Calculations on the reaction AlCl3* + NH3(g) → AlCl3(NH3)* at a top Al atom (originally bonded to 3 O) on bare amorphous Al2O3 (1.11 nm² cell) with RPBE//r2SCAN+rVV10 (remark: not checked against measurements; a state may be metastable; one patch of a glass that a learned potential made) yield a ligand uptake energy (negative = exothermic) of -0.80 eV.
Calculations on the reaction HfCl2* + F* + HCl(g) → HfCl3* + HF(g) at a top Hf atom (originally bonded to 6 F; already out on the surface, 6.3 Å from its lattice site) on fluorine-terminated m-HfO2(-111) with a F surface density of 18.3 nm⁻² (restructured surface, 1.31 nm² supercell) with r2SCAN+rVV10 (remark: not checked against measurements; the surface has many rebuilt forms, and lower ones may exist; the surface is metastable, as it has a lower form) yield a ligand uptake energy (negative = exothermic) of 0.26 eV.